DFT results

In-Zn-O in the amorphous phase (In:Zn at. ratio 1:2), Zn atom (neighbours O at 1.89, 1.96, 1.99 and 2.00 Å; nearest metal Zn at 2.92 Å; 2.22 Å from the defect) at an O vacancy (charge +2; the missing O was bonded to 2 In and 2 Zn; nearest metals Zn at 2.2 Å, In at 2.5 Å, In at 2.6 Å, Zn at 2.7 Å and Zn at 3.1 Å) | LAK ΔSCF on r2SCAN geometries (remark: not checked against measurements; a learned potential made the glass; without the cell's charged background, about 0.2 eV higher per unit of positive charge) | XPS chemical shift ΔEb of the Zn 2p level relative to its mean in the defect-free film: 0.08 eV